Q: What does DFT-r2SCAN give for tetragonal V$_4$CrSi$_3$ (space group No. 140)?
A: The mean Bader basin volume (V) is 10.4 Å³, the mean Bader basin volume (Cr) is 11.2 Å³ and the mean Bader basin volume (Si) is 16.2 Å³.

Q: What does DFT-r2SCAN give for orthorhombic MgGaON (space group No. 29)?
A: The mean Bader basin volume (Mg) is 5.1 Å³, the mean Bader basin volume (Ga) is 9.3 Å³, the mean Bader basin volume (O) is 16.9 Å³ and the mean Bader basin volume (N) is 15.5 Å³.

Task: estimate the DFT-r2SCAN result for ZrAu3Zn2 (space group P-3m1).
Answer: mean Bader basin volume (Zr) 13.3 Å³, mean Bader basin volume (Au) 21.7 Å³ and mean Bader basin volume (Zn) 12.4 Å³

Task: estimate the DFT-r2SCAN result for orthorhombic MoFe$_2$P$_{12}$ (space group No. 60).
Answer: mean Bader basin volume (Mo) 13.5 Å³, mean Bader basin volume (Fe) 9.9 Å³ and mean Bader basin volume (P) 15.3 Å³

Q: What does DFT-r2SCAN give for Na2HfTe3O12 (space group R-3m)?
A: The mean Bader basin volume (Na) is 9.8 Å³, the mean Bader basin volume (Hf) is 9.9 Å³, the mean Bader basin volume (Te) is 8.3 Å³ and the mean Bader basin volume (O) is 15.7 Å³.

Q: What does DFT-r2SCAN give for Ba3HfRu2O9 (space group P63/mmc)?
A: The mean Bader basin volume (Ba) is 21.8 Å³, the mean Bader basin volume (Hf) is 9.7 Å³, the mean Bader basin volume (Ru) is 10.3 Å³ and the mean Bader basin volume (O) is 12.4 Å³.

Q: What does r2SCAN+rVV10 give for triclinic C$_{18}$H$_{14}$N$_4$O$_3$ (space group No. 2)?
A: The mean Bader basin volume (C) is 10.1 Å³, the mean Bader basin volume (H) is 5.6 Å³, the mean Bader basin volume (O) is 17.0 Å³ and the mean Bader basin volume (N) is 15.5 Å³.

Task: estimate the DFT-r2SCAN result for La2Pd5P2 (space group P4/mmm).
Answer: mean Bader basin volume (La) 19.2 Å³, mean Bader basin volume (Pd) 18.3 Å³ and mean Bader basin volume (P) 16.7 Å³

Task: estimate the DFT-r2SCAN result for tetragonal HoNi2P2 (space group I4/mmm).
Answer: mean Bader basin volume (Ho) 14.4 Å³, mean Bader basin volume (Ni) 11.3 Å³ and mean Bader basin volume (P) 15.9 Å³

Task: estimate the DFT-r2SCAN result for rhombohedral Sc$_4$Rh$_2$PtZn (space group No. 166).
Answer: mean Bader basin volume (Sc) 10.5 Å³, mean Bader basin volume (Rh) 25.1 Å³, mean Bader basin volume (Pt) 26.1 Å³ and mean Bader basin volume (Zn) 19.7 Å³

Q: What does DFT-r2SCAN give for NdMgSn (space group I4/mmm)?
A: The mean Bader basin volume (Nd) is 24.1 Å³, the mean Bader basin volume (Mg) is 11.9 Å³ and the mean Bader basin volume (Sn) is 46.2 Å³.

Q: What does DFT-r2SCAN give for tetragonal Zr$_2$TiNbN (space group No. 123)?
A: The mean Bader basin volume (Zr) is 16.3 Å³, the mean Bader basin volume (Ti) is 13.0 Å³, the mean Bader basin volume (Nb) is 27.1 Å³ and the mean Bader basin volume (N) is 11.9 Å³.

Task: estimate the DFT-r2SCAN result for hexagonal Er$_3$CuGeS$_7$ (space group No. 173).
Answer: mean Bader basin volume (Er) 14.9 Å³, mean Bader basin volume (Cu) 12.8 Å³, mean Bader basin volume (Ge) 11.7 Å³ and mean Bader basin volume (S) 24.4 Å³

Task: estimate the DFT-r2SCAN result for tetragonal CoNi$_5$As (space group No. 123).
Answer: mean Bader basin volume (Co) 10.6 Å³, mean Bader basin volume (Ni) 11.2 Å³ and mean Bader basin volume (As) 15.3 Å³

Q: What does r2SCAN+rVV10 give for tetragonal Ba$_8$AuAs$_5$ (space group No. 82)?
A: The mean Bader basin volume (Ba) is 29.0 Å³, the mean Bader basin volume (Au) is 41.3 Å³ and the mean Bader basin volume (As) is 43.0 Å³.

Task: estimate the DFT-r2SCAN result for tetragonal LaCu$_2$Zn$_4$ (space group No. 139).
Answer: mean Bader basin volume (La) 20.6 Å³, mean Bader basin volume (Cu) 14.8 Å³ and mean Bader basin volume (Zn) 15.7 Å³

Q: What does r2SCAN+U give for orthorhombic Pm$_3$FeO$_6$ (space group No. 36)?
A: The mean Bader basin volume (Pm) is 16.0 Å³, the mean Bader basin volume (Fe) is 10.3 Å³ and the mean Bader basin volume (O) is 14.7 Å³.

Task: estimate the DFT-r2SCAN result for rhombohedral BaAu$_{12}$Al$_6$ (space group No. 166).
Answer: mean Bader basin volume (Ba) 25.8 Å³, mean Bader basin volume (Au) 24.4 Å³ and mean Bader basin volume (Al) 7.0 Å³

Task: estimate the DFT-r2SCAN result for hexagonal Ta$_2$V$_3$Si (space group No. 194).
Answer: mean Bader basin volume (Ta) 16.9 Å³, mean Bader basin volume (V) 12.1 Å³ and mean Bader basin volume (Si) 17.3 Å³

Task: estimate the r2SCAN+rVV10 result for trigonal Ba$_2$LaTe$_3$ (space group No. 164).
Answer: mean Bader basin volume (Ba) 29.3 Å³, mean Bader basin volume (La) 25.7 Å³ and mean Bader basin volume (Te) 50.6 Å³

Task: estimate the DFT-r2SCAN result for monoclinic Li$_2$Mg$_3$Cl$_8$ (space group No. 12).
Answer: mean Bader basin volume (Li) 3.9 Å³, mean Bader basin volume (Mg) 5.5 Å³ and mean Bader basin volume (Cl) 31.4 Å³

Q: What does DFT-r2SCAN give for monoclinic Hf$_2$Ti$_3$Si$_4$ (space group No. 14)?
A: The mean Bader basin volume (Hf) is 14.7 Å³, the mean Bader basin volume (Ti) is 10.5 Å³ and the mean Bader basin volume (Si) is 20.5 Å³.

Task: estimate the r2SCAN+U result for triclinic Mn$_3$Cr$_3$V$_2$O$_{16}$ (space group No. 1).
Answer: mean Bader basin volume (Mn) 6.9 Å³, mean Bader basin volume (Cr) 7.4 Å³, mean Bader basin volume (V) 6.4 Å³ and mean Bader basin volume (O) 12.2 Å³

Task: estimate the DFT-r2SCAN result for orthorhombic MnZn$_2$H$_5$ (space group No. 44).
Answer: mean Bader basin volume (Mn) 9.7 Å³, mean Bader basin volume (Zn) 12.2 Å³ and mean Bader basin volume (H) 5.9 Å³

Q: What does DFT-r2SCAN give for tetragonal YTa$_2$Fe$_2$ (space group No. 139)?
A: The mean Bader basin volume (Y) is 15.3 Å³, the mean Bader basin volume (Ta) is 18.1 Å³ and the mean Bader basin volume (Fe) is 19.0 Å³.

Task: estimate the DFT-r2SCAN result for Y2Zn16Ga (space group R3m).
Answer: mean Bader basin volume (Y) 16.4 Å³, mean Bader basin volume (Zn) 15.3 Å³ and mean Bader basin volume (Ga) 17.7 Å³

Task: estimate the r2SCAN+rVV10 result for orthorhombic CaAg$_2$SiTe$_4$ (space group No. 23).
Answer: mean Bader basin volume (Ag) 23.4 Å³, mean Bader basin volume (Ca) 16.4 Å³, mean Bader basin volume (Si) 15.4 Å³ and mean Bader basin volume (Te) 39.0 Å³

Task: estimate the DFT-r2SCAN result for monoclinic Ti$_2$Nb$_4$C$_3$P$_3$ (space group No. 15).
Answer: mean Bader basin volume (Ti) 8.7 Å³, mean Bader basin volume (Nb) 12.1 Å³, mean Bader basin volume (C) 12.4 Å³ and mean Bader basin volume (P) 18.8 Å³

Task: estimate the DFT-r2SCAN result for tetragonal La$_3$Mg$_2$ (space group No. 139).
Answer: mean Bader basin volume (La) 34.8 Å³ and mean Bader basin volume (Mg) 30.4 Å³

Task: estimate the r2SCAN+rVV10 result for rhombohedral Cs$_3$Er$_2$Br$_9$ (space group No. 167).
Answer: mean Bader basin volume (Cs) 38.8 Å³, mean Bader basin volume (Er) 15.1 Å³ and mean Bader basin volume (Br) 39.0 Å³

Q: What does DFT-r2SCAN give for Cu2HfGa (space group P63/mmc)?
A: The mean Bader basin volume (Cu) is 14.6 Å³, the mean Bader basin volume (Hf) is 14.1 Å³ and the mean Bader basin volume (Ga) is 16.0 Å³.

Q: What does r2SCAN+U give for monoclinic Sr$_2$VWO$_6$ (space group No. 12)?
A: The mean Bader basin volume (Sr) is 15.7 Å³, the mean Bader basin volume (V) is 7.7 Å³, the mean Bader basin volume (W) is 9.3 Å³ and the mean Bader basin volume (O) is 12.5 Å³.